Relaxed structures from a DFT study of these cases:
- the reaction Zn(tfac)* + F* + Htfac(g) → Zn(tfac)2* + HF(g) (tfac = trifluoroacetylacetonate) at a top Zn atom (originally bonded to 5 F) on ZnF2(110)
- the reaction Zn(tfac)2* → Zn vacancy + Zn(tfac)2(g) (tfac = trifluoroacetylacetonate) at a top Zn atom (originally bonded to 5 F) on ZnF2(110)
- the reaction Zn* + 2 F* → Zn vacancy + ZnF2(g) at a top Zn atom (originally bonded to 5 F) on ZnF2(110)
- the reaction Zn* + 2 F* + 2 Htfac(g) → Zn vacancy + Zn(tfac)2(g) + 2 HF(g) (tfac = trifluoroacetylacetonate) at a top Zn atom (originally bonded to 5 F) on ZnF2(110)
- the vacancy left by removing a top Zn atom (originally bonded to 5 F) and 2 F on ZnF2(110)
- the etch reaction ZnF2(s) + 2 Htfac(g) → Zn(tfac)2(g) + 2 HF(g) (tfac = trifluoroacetylacetonate) of bulk ZnF2 (P42/mnm)
- a top Zn atom (originally bonded to 5 F) carrying 1 tfac (the surface has 1 F fewer; tfac = trifluoroacetylacetonate) on ZnF2(110)
- a top Zn atom (originally bonded to 5 F) carrying 2 tfac (the surface has 2 F fewer; tfac = trifluoroacetylacetonate) on ZnF2(110)

They can include metastable forms and reference structures, such as a clean host or a free molecule. Learned potentials proposed many of the starting structures, and made any amorphous part.

A slab (C10F100H8O4Zn48), relaxed in r2SCAN+rVV10 with the first 40 atoms held:
170
Lattice="13.2354 0 0 6.6177 12.4841 0 0 0 30" pbc="T T F"
F 0.038 0 6
F 6.654 0 6
F 6.655 3.121 6
F 13.273 3.121 6
F 6.655 6.242 6
F 13.272 6.242 6
F 6.656 9.364 6
F 13.272 9.363 6
F 4.474 1.561 6.997
F 11.092 1.561 6.997
F 4.474 4.682 6.997
F 11.091 4.682 6.997
F 4.474 7.803 6.997
F 11.091 7.803 6.997
F 11.091 10.924 6.997
F 17.709 10.924 6.997
Zn 6.56 1.561 7.133
Zn 13.178 1.561 7.133
Zn 6.56 4.682 7.133
Zn 13.178 4.682 7.133
Zn 6.56 7.803 7.133
Zn 13.178 7.803 7.133
Zn 6.56 10.924 7.133
Zn 13.178 10.924 7.133
F 2.024 1.561 7.246
F 8.642 1.561 7.245
F 8.642 4.682 7.246
F 15.259 4.682 7.246
F 8.642 7.803 7.246
F 15.259 7.803 7.245
F 8.642 10.924 7.246
F 15.259 10.924 7.246
Zn 3.267 0 7.312
Zn 9.885 0 7.311
Zn 3.267 3.121 7.311
Zn 9.884 3.121 7.311
Zn 9.884 6.242 7.312
Zn 16.502 6.242 7.311
Zn 9.884 9.363 7.312
Zn 16.502 9.363 7.311
F 6.454 0.006 8.546
F 13.076 0.001 8.548
F 6.452 3.14 8.54
F 13.07 3.127 8.548
F 6.452 9.339 8.543
F 13.07 9.358 8.546
F 6.461 6.242 8.559
F 13.075 6.242 8.55
F 10.027 0.047 9.258
F 3.45 3.127 9.257
F 9.987 3.16 9.303
F 3.459 6.241 9.262
F 9.974 6.25 9.312
F 9.988 9.305 9.293
F 16.68 9.352 9.256
F 10.042 12.456 9.254
F 7.943 1.549 10.407
F 1.329 1.574 10.391
F 14.581 4.685 10.384
F 14.578 7.799 10.396
F 7.938 10.937 10.387
F 14.561 10.909 10.378
Zn 13.238 0.019 10.549
Zn 3.315 1.55 10.523
Zn 6.63 3.096 10.497
Zn 13.242 3.131 10.538
Zn 3.321 4.679 10.547
F 7.914 4.695 10.516
Zn 6.619 6.239 10.541
Zn 13.245 6.24 10.541
Zn 16.556 7.804 10.549
Zn 6.621 9.392 10.5
Zn 13.234 9.35 10.536
Zn 16.544 10.939 10.508
Zn 13.241 12.466 10.538
Zn 9.926 1.608 10.629
F 7.914 7.786 10.557
Zn 9.926 10.883 10.576
F 18.53 10.947 10.621
F 5.307 1.552 10.65
F 11.912 1.584 10.67
F 5.32 4.683 10.734
Zn 9.934 4.701 10.665
F 11.926 4.687 10.684
F 5.32 7.784 10.732
Zn 9.929 7.774 10.712
F 11.924 7.79 10.682
F 11.92 10.907 10.666
F 3.205 0.018 11.801
F 3.243 3.123 11.838
F 16.466 6.241 11.842
F 16.502 9.365 11.836
F 16.407 12.45 11.807
F 9.799 9.39 11.921
F 9.75 3.151 11.972
F 9.798 6.202 11.99
F 0.186 0.016 12.537
F 6.808 3.017 12.493
F 13.477 3.143 12.519
F 13.505 6.23 12.523
F 13.511 9.371 12.513
F 6.706 9.491 12.48
F 13.397 12.457 12.537
F 6.716 6.196 12.698
F 11.261 1.481 13.574
F 11.326 7.872 13.571
Zn 6.702 4.517 13.742
F 11.226 4.683 13.698
Zn 6.729 7.943 13.717
Zn 3.352 0.01 13.75
F 4.615 1.566 13.834
Zn 3.363 3.115 13.787
Zn 3.342 6.236 13.782
Zn 16.636 9.362 13.782
F 11.261 11.006 13.767
Zn 16.611 12.477 13.756
Zn 13.278 1.568 13.932
F 4.653 4.707 13.868
Zn 13.285 4.682 13.933
F 4.683 7.745 13.902
F 8.678 7.723 13.911
Zn 13.32 7.818 13.91
Zn 9.993 9.378 13.947
Zn 13.312 10.909 13.924
F 17.864 10.904 13.897
Zn 6.684 1.473 13.981
F 8.712 1.483 14.001
Zn 10.037 3.106 13.986
Zn 6.701 10.981 14.016
F 8.72 11.003 13.993
F 2.156 1.57 14.12
F 15.428 4.67 14.142
Zn 10.149 6.333 14.067
F 15.446 7.823 14.119
F 15.409 10.916 14.105
O 8.622 4.702 14.712
F 13.161 0.046 15.141
F 6.459 3.104 15.055
F 13.215 3.124 15.062
F 13.309 6.259 15.065
F 6.615 9.316 15.053
F 13.255 9.365 15.083
F 13.215 12.431 15.155
F 6.504 6.115 15.421
O 10.374 2.568 15.837
O 10.046 9.217 15.847
C 8.379 4.736 16.01
O 10.562 6.369 15.971
C 7.389 5.822 16.462
H 11.852 11.155 16.59
F 7.97 6.968 16.769
C 10.901 9.271 16.775
C 9.863 2.94 16.91
C 11.297 6.825 16.89
C 8.888 3.983 17.016
F 12.142 4.598 17.083
C 11.503 8.123 17.322
C 11.246 10.619 17.328
F 6.628 5.442 17.48
H 10.327 11.188 17.481
C 11.973 5.738 17.749
H 11.155 1.633 17.976
H 8.529 4.203 18.012
H 12.197 8.262 18.138
C 10.267 2.233 18.161
F 13.16 6.11 18.245
H 11.809 10.562 18.257
H 9.447 1.581 18.477
F 11.172 5.455 18.817
H 10.445 2.946 18.966

A slab (C10F100H8O4Zn48), relaxed in r2SCAN+rVV10 with the first 40 atoms held:
170
Lattice="13.2354 0 0 6.6177 12.4841 0 0 0 30" pbc="T T F"
F 0.038 0 6
F 6.654 0 6
F 6.655 3.121 6
F 13.273 3.121 6
F 6.655 6.242 6
F 13.272 6.242 6
F 6.656 9.364 6
F 13.272 9.363 6
F 4.474 1.561 6.997
F 11.092 1.561 6.997
F 4.474 4.682 6.997
F 11.091 4.682 6.997
F 4.474 7.803 6.997
F 11.091 7.803 6.997
F 11.091 10.924 6.997
F 17.709 10.924 6.997
Zn 6.56 1.561 7.133
Zn 13.178 1.561 7.133
Zn 6.56 4.682 7.133
Zn 13.178 4.682 7.133
Zn 6.56 7.803 7.133
Zn 13.178 7.803 7.133
Zn 6.56 10.924 7.133
Zn 13.178 10.924 7.133
F 2.024 1.561 7.246
F 8.642 1.561 7.245
F 8.642 4.682 7.246
F 15.259 4.682 7.246
F 8.642 7.803 7.246
F 15.259 7.803 7.245
F 8.642 10.924 7.246
F 15.259 10.924 7.246
Zn 3.267 0 7.312
Zn 9.885 0 7.311
Zn 3.267 3.121 7.311
Zn 9.884 3.121 7.311
Zn 9.884 6.242 7.312
Zn 16.502 6.242 7.311
Zn 9.884 9.363 7.312
Zn 16.502 9.363 7.311
F 6.454 0.006 8.547
F 13.076 0.001 8.548
F 6.451 3.14 8.54
F 13.07 3.127 8.547
F 13.075 6.243 8.55
F 6.452 9.339 8.543
F 13.07 9.359 8.547
F 6.461 6.242 8.559
F 10.027 0.049 9.258
F 3.45 3.128 9.257
F 9.986 3.161 9.304
F 3.46 6.243 9.262
F 9.973 6.248 9.312
F 9.988 9.302 9.292
F 16.68 9.352 9.256
F 10.043 12.457 9.253
F 7.942 1.549 10.41
F 1.329 1.574 10.389
F 14.581 4.686 10.382
F 14.578 7.8 10.397
F 7.938 10.936 10.385
F 14.561 10.91 10.379
Zn 13.238 0.019 10.548
Zn 3.315 1.551 10.522
Zn 6.63 3.097 10.496
Zn 13.242 3.132 10.537
Zn 3.32 4.68 10.547
F 7.914 4.695 10.518
Zn 6.619 6.239 10.54
Zn 13.245 6.24 10.539
Zn 16.556 7.805 10.549
Zn 6.622 9.392 10.5
Zn 13.235 9.352 10.537
Zn 16.545 10.94 10.507
Zn 13.241 12.466 10.539
Zn 9.926 1.61 10.631
F 7.914 7.786 10.559
Zn 9.926 10.882 10.569
F 18.53 10.946 10.622
F 5.306 1.552 10.65
F 11.912 1.584 10.671
F 5.319 4.684 10.734
Zn 9.934 4.702 10.67
F 11.927 4.687 10.682
F 5.32 7.784 10.734
Zn 9.929 7.771 10.713
F 11.925 7.792 10.683
F 11.919 10.907 10.665
F 3.201 0.016 11.798
F 3.242 3.123 11.837
F 16.465 6.243 11.841
F 16.501 9.366 11.836
F 16.409 12.45 11.808
F 9.796 9.392 11.919
F 9.752 3.151 11.975
F 9.8 6.203 11.994
F 0.19 0.014 12.537
F 6.804 3.018 12.492
F 13.478 3.143 12.516
F 13.505 6.229 12.519
F 13.509 9.376 12.517
F 6.711 9.492 12.481
F 13.393 12.455 12.537
F 6.716 6.196 12.698
F 11.261 1.48 13.578
F 11.328 7.871 13.571
Zn 3.35 0.013 13.743
Zn 6.701 4.517 13.741
F 11.224 4.683 13.698
Zn 6.73 7.941 13.717
F 4.613 1.567 13.831
Zn 3.363 3.117 13.786
Zn 3.341 6.238 13.782
Zn 16.635 9.364 13.781
F 11.258 11.008 13.767
Zn 16.609 12.479 13.757
Zn 13.278 1.566 13.93
F 4.652 4.711 13.869
Zn 13.284 4.682 13.929
F 4.684 7.747 13.9
F 8.68 7.721 13.909
Zn 13.323 7.818 13.905
Zn 9.989 9.382 13.937
Zn 13.308 10.913 13.936
F 17.863 10.905 13.895
Zn 6.683 1.474 13.98
F 8.71 1.485 13.991
Zn 10.041 3.106 13.995
Zn 6.7 10.979 14.016
F 8.723 11.005 14.01
F 2.155 1.571 14.118
F 15.427 4.67 14.14
Zn 10.156 6.338 14.085
F 15.447 7.825 14.119
F 15.409 10.917 14.111
O 8.62 4.697 14.718
F 13.161 0.044 15.139
F 6.451 3.105 15.053
F 13.21 3.123 15.057
F 13.316 6.26 15.06
F 6.618 9.314 15.053
F 13.26 9.361 15.086
F 13.217 12.437 15.157
F 6.505 6.119 15.421
O 10.348 2.55 15.846
O 10.077 9.145 15.832
C 8.371 4.73 16.013
O 10.575 6.311 15.987
C 7.391 5.828 16.461
H 11.07 11.349 16.545
C 10.967 9.22 16.723
F 7.985 6.971 16.754
C 9.819 2.908 16.916
C 11.309 6.775 16.906
C 8.862 3.965 17.021
F 12.204 4.57 17.086
C 11.381 10.567 17.234
C 11.542 8.075 17.308
H 12.46 10.618 17.374
F 6.631 5.465 17.486
C 11.966 5.686 17.773
H 10.302 1.121 17.951
H 8.493 4.184 18.012
H 12.252 8.224 18.108
C 10.235 2.189 18.158
H 10.904 10.744 18.203
F 13.114 6.072 18.346
H 11.24 2.53 18.417
F 11.116 5.35 18.785
H 9.571 2.378 18.998

A slab (C10F100H8O4Zn48), relaxed in r2SCAN+rVV10 with the first 40 atoms held:
170
Lattice="13.2354 0 0 6.6177 12.4841 0 0 0 30" pbc="T T F"
F 0.038 0 6
F 6.654 0 6
F 6.655 3.121 6
F 13.273 3.121 6
F 6.655 6.242 6
F 13.272 6.242 6
F 6.656 9.364 6
F 13.272 9.363 6
F 4.474 1.561 6.997
F 11.092 1.561 6.997
F 4.474 4.682 6.997
F 11.091 4.682 6.997
F 4.474 7.803 6.997
F 11.091 7.803 6.997
F 11.091 10.924 6.997
F 17.709 10.924 6.997
Zn 6.56 1.561 7.133
Zn 13.178 1.561 7.133
Zn 6.56 4.682 7.133
Zn 13.178 4.682 7.133
Zn 6.56 7.803 7.133
Zn 13.178 7.803 7.133
Zn 6.56 10.924 7.133
Zn 13.178 10.924 7.133
F 2.024 1.561 7.246
F 8.642 1.561 7.245
F 8.642 4.682 7.246
F 15.259 4.682 7.246
F 8.642 7.803 7.246
F 15.259 7.803 7.245
F 8.642 10.924 7.246
F 15.259 10.924 7.246
Zn 3.267 0 7.312
Zn 9.885 0 7.311
Zn 3.267 3.121 7.311
Zn 9.884 3.121 7.311
Zn 9.884 6.242 7.312
Zn 16.502 6.242 7.311
Zn 9.884 9.363 7.312
Zn 16.502 9.363 7.311
F 6.458 0.005 8.544
F 13.08 0.003 8.548
F 6.452 3.144 8.537
F 13.07 3.129 8.549
F 13.076 6.242 8.55
F 6.454 9.334 8.541
F 13.072 9.356 8.545
F 6.464 6.241 8.56
F 10.017 0.047 9.26
F 3.447 3.13 9.259
F 9.977 3.157 9.303
F 3.46 6.242 9.264
F 9.96 6.252 9.313
F 9.978 9.307 9.292
F 16.676 9.35 9.258
F 10.032 12.455 9.255
F 7.941 1.545 10.408
F 1.326 1.579 10.398
F 14.581 4.686 10.389
F 14.579 7.796 10.4
F 7.934 10.939 10.396
F 14.563 10.906 10.385
Zn 3.31 1.553 10.526
Zn 6.624 3.091 10.487
Zn 13.237 3.133 10.542
Zn 3.319 4.68 10.55
F 7.906 4.697 10.537
Zn 6.615 6.239 10.538
Zn 13.245 6.238 10.54
Zn 13.231 9.348 10.532
Zn 6.617 9.398 10.493
Zn 16.542 10.939 10.515
Zn 13.237 12.462 10.534
Zn 13.234 0.023 10.552
F 5.301 1.548 10.631
Zn 9.921 1.603 10.638
F 7.904 7.785 10.584
Zn 16.555 7.805 10.552
Zn 9.923 10.885 10.587
F 18.526 10.95 10.598
F 11.906 1.588 10.668
F 5.32 4.689 10.741
Zn 9.931 4.694 10.657
F 11.921 4.69 10.679
F 5.32 7.779 10.739
Zn 9.927 7.782 10.71
F 11.923 7.785 10.677
F 11.919 10.904 10.652
F 3.201 0.026 11.801
F 3.26 3.132 11.848
F 16.479 6.242 11.849
F 16.518 9.359 11.847
F 16.434 12.447 11.821
F 9.81 9.387 11.918
F 9.754 3.15 11.974
F 9.794 6.198 11.98
F 0.152 0.025 12.541
F 6.778 2.993 12.474
F 13.46 3.146 12.521
F 13.501 6.223 12.522
F 13.506 9.361 12.507
F 6.656 9.516 12.472
F 13.387 12.448 12.528
F 6.693 6.199 12.745
F 11.244 1.489 13.642
F 11.311 7.87 13.576
Zn 6.712 4.482 13.716
F 11.209 4.674 13.734
Zn 6.719 7.967 13.677
F 11.258 11.006 13.721
F 4.603 1.558 13.838
Zn 3.367 3.114 13.8
Zn 3.338 6.236 13.789
Zn 16.626 9.361 13.797
Zn 9.955 12.482 13.754
Zn 16.604 12.473 13.78
Zn 13.273 1.568 13.947
F 4.669 4.727 13.939
Zn 13.274 4.68 13.938
F 8.672 7.773 13.87
Zn 13.308 7.817 13.902
Zn 13.297 10.9 13.918
F 17.856 10.898 13.938
F 8.705 10.987 13.94
Zn 6.668 1.448 13.98
F 8.69 1.473 13.961
Zn 10 3.103 14.004
Zn 10.117 6.315 14.027
F 4.685 7.737 13.951
Zn 10.005 9.372 13.976
Zn 6.696 10.983 14.031
F 2.149 1.57 14.111
F 15.427 4.668 14.137
F 15.438 7.817 14.117
F 15.396 10.911 14.09
O 8.591 4.706 14.637
F 6.451 3.083 15.036
F 13.185 0.043 15.15
F 13.214 3.127 15.069
F 13.25 6.265 15.057
F 6.637 9.298 15.053
F 13.249 9.359 15.077
F 13.2 12.413 15.154
H 6.409 5.904 15.613
O 10.211 2.577 15.882
C 8.276 4.876 15.92
O 10.311 6.638 15.938
O 10.082 9.532 15.886
H 7.813 6.95 15.961
C 7.331 5.999 16.207
F 11.881 4.698 16.839
C 11.154 6.969 16.826
C 10.931 9.443 16.817
H 11.995 11.268 16.777
C 9.625 3.031 16.883
C 8.733 4.11 16.965
H 7.032 6.024 17.252
C 11.477 8.228 17.285
C 11.349 10.722 17.473
C 11.788 5.793 17.592
H 10.466 11.337 17.653
H 8.371 4.365 17.948
F 9.481 0.99 18.039
F 13 6.068 18.083
H 12.207 8.289 18.079
C 9.944 2.245 18.172
F 11.259 2.185 18.37
H 11.893 10.566 18.402
F 10.993 5.476 18.65
F 9.377 2.776 19.263
